The (11-20) facet of wurtzite aluminium phosphide (film thickness 5.8 Å) was studied in DFT-LDA, where its E_vac − E_VBM equals 5.74 eV. Within r2SCAN meta-GGA, the (010) surface of monoclinic Cu2GeS3 (space group Cc) (16.7 Å film) is found to have an E_vac − E_VBM of 5.17 eV. Within DFT (PBEsol), a thin film exposing the (100) face of Ga2Al2P3Cl3 (~10 Å thick, indexed on the ordered crystal's axes, outermost P replaced by N) is found to have an E_vac − E_VBM of 6.50 eV. Within DFT (PBE), the (100) facet of PbCaO2 (space group Pmma) (film thickness 4.9 Å) is found to have an E_vac − E_VBM of 3.68 eV. Within DFT (PBEsol), the (100) facet of MgHgZnTe3 (space group Imm2) (film thickness 4.5 Å) is found to have an E_vac − E_VBM of 5.30 eV. The (0001) surface of alpha-Ga2O3 (space group R-3c) (4.5 Å film) was studied in r²SCAN+D3(BJ), where its E_vac − E_VBM equals 6.35 eV. As measured, CdSe (wurtzite, P63mc) has an ionisation energy of 6.62 eV ((110) face, photothreshold). The (110) facet of zinc-blende cadmium selenide (film thickness 11.0 Å) was studied in DFT-LDA, where its E_vac − E_VBM equals 5.85 eV. An ultrathin sheet of BiSbTe3 was studied in HSE06@PBE, where its E_vac − E_VBM equals 5.29 eV. An ultrathin sheet of Sb2Te3 (antimony tritelluride) (space group R-3m) (1-layer-thick film) was studied in PBE+D3(BJ), where its E_vac − E_VBM equals 4.88 eV. The (100) facet of Ga3PAs2 (space group Pmn2_1) (film thickness 4.0 Å) was studied in WC, where its E_vac − E_VBM equals 5.37 eV. Experimentally, SiO2 (amorphous) has an ionisation energy of 9.4 eV. The (0001) facet of α-quartz silicon dioxide (film thickness 10.9 Å) was studied in r²SCAN+rVV10, where its E_vac − E_VBM equals 8.69 eV. The (010) facet of K4HfCS6 (space group Imm2) (film thickness 11.3 Å) was studied in DFT-LDA, where its E_vac − E_VBM equals 4.96 eV. A sheet of InS (space group P63/mmc) (4 layers) was studied in PBE+D3(BJ), where its E_vac − E_VBM equals 5.92 eV. Within DFT (PBEsol), the (100) facet of Si3CGe2 (space group I-4m2) (film thickness 3.6 Å) is found to have an E_vac − E_VBM of 4.26 eV. The (11-20) surface of InAl2NP2 (space group P3m1) (7.5 Å film) was studied in HSEsol, where its E_vac − E_VBM equals 5.78 eV. An ultrathin sheet of CrSiTe3 (chromium silicon telluride) was studied in DFT-LDA, where its E_vac − E_VBM equals 5.31 eV.